Computed values

| Compound | Space group | Theory | Result |
|---|---|---|---|
| copper chromium oxide (CuCr₂O₄) | I4₁/amd, no. 141 | DFT (HSE06) | bandgap of the HSE06 calculation used as input to G0W0 2.12 eV |
| NaCaP₃O₉ | P1̄, no. 2 | HSE | theoretical minimum direct band gap 7.67 eV |
| LaBiOS₂(001) surface | P4/nmm, no. 129 | r²SCAN+rVV10 | surface energy γ 0.29 J m⁻² |
| barium zinc selenide (Ba₂ZnSe₃) | Pnma, no. 62 | r²SCAN+rVV10 | cell volume per atom 29.5 Å^3/atom |
| sodium chromium oxide (NaCr₃O₈) | C2/m, no. 12 | r²SCAN+U | magnetization M 0.00 μB per atom |
| copper niobium oxide (CuNb₂O₆) | P4₂/mnm, no. 136 | r²SCAN | maximum local moment m_max 0.70 Bohr magnetons; magnetization 0.11 T; min(E_non-FM) − E_FM 2 meV per magnetic atom |
| strontium scandium oxide (Sr₂Sc₂O₅) | Ima2, no. 46 | derived from G0W0 from HSE06 | band gap increase from HSE06 to G0W0 1.02 eV |
| barium bismuth indium oxide (Ba₄BiInO₈) | Cmmm, no. 65 | GW (G0W0 from HSE06) | theoretical energy band gap 3.29 eV |
| Nb3Fe8Al | P3m1 | r²SCAN | compression modulus 162 GPa |
| sodium iron aluminum oxide (Na₄Fe₃AlO₈) | P1, no. 1 | r²SCAN | magnetization M 0.00 μB per atom |
| intermetallic TaNi | R3̄m, no. 166 | PBEsol+DMFT at 600 K with a fixed double counting, paramagnetic | theoretical paramagnetic-phase band gap from dynamical mean-field theory 0.0 eV; effective mass enhancement from dynamical mean-field theory 1.15; Sommerfeld constant per formula unit calculated within DMFT 6.3 mJ/(mol K²); largest instantaneous local magnetic moment along one axis from DMFT 1.07 Bohr magnetons; maximum persistent local moment μ_loc (one Cartesian component, paramagnetic DMFT) 0.10 Bohr magnetons |
| Sr(SCN)₂ | C2/c, no. 15 | r²SCAN+rVV10 | G-modulus 17 GPa; modulus of elasticity in tension 43 GPa |
| Ge(SeO₃)₂(001) surface | P2₁/c, no. 14 | r²SCAN | surface energy γ 0.70 J m⁻² |
| palladium sulfide (Pd₂S₃) | Pmmn, no. 59 | a fit to the RPA's screening (on r²SCAN's bands) | inverse range of the dielectric screening 1.27 Å⁻¹ |
| lanthanum bismuth oxide (La₃BiO₆) | R3̄, no. 148 | r²SCAN | compression modulus 120 GPa |
| half-Heusler ScPdBi | F-43m | derived from the RPA on a second structure type (on r²SCAN's orbitals) | magnitude of the RPA energy difference from the PbFCl-type phase 125 meV per atom |